First-principles data

ωB97M-V//ωB97X-D3(BJ) run on gas-phase dissociative electron attachment e⁻ + BMe2Cl → BMe2⁻ + Cl (remark: not checked against measurements) finished: thermochemical threshold Eth(0 K) = 5.37 eV
CCSD(T)//ωB97X-D3(BJ) run on the gas-phase dissociative ionization e⁻ + C2HF3 → C2F3 + H⁺ + 2 e⁻, parent molecule: trifluoroethylene finished: thermochemical threshold Eth(0 K) = 18.63 eV